Formula	Space group	Case	Functional	Remark	Result
BaPdAgZn	No. 160	-	PBEsol	-	bulk modulus K 51 GPa
Mg6RhIn2	No. 157	Ga substituting for In, 1/12 substitution	r2SCAN	-	ΔE_sub 0.04 eV
ScInAl2N4(11-20) surface	No. 156	film thickness 5.0 Å	PBEsol	-	calculated VBM–CBM gap 1.06 eV
barium bismuthate	No. 146	Sb substituting for Bi (site 2 of 2), 1/8 substitution	r2SCAN	-	cell parameter a 6.075 Å; c 16.77 Å; mean dopant–neighbour distance over the 6 closest atoms 2.009 Å; volumetric strain based on volume per atom -1.693 %
CaThI6	No. 12	-	r2SCAN+D3(BJ)	-	mean layer spacing 6.502 Å
In6GaN7	No. 148	-	PBEsol	-	bulk modulus K 182 GPa
Li3NdBi2	No. 164	-	HSE06	-	density of electronic states g(E) within roughly 0.2 eV on either side of the Fermi level 0.625 states/eV per atom; spin polarization near the Fermi level 72.55 %; max. atomic spin moment m_s 3.483 μB
rubidium hafnium chloride	No. 148	-	r2SCAN	doubtful: it includes the strain energy of another functional's geometry	E_form -2.30 eV per atom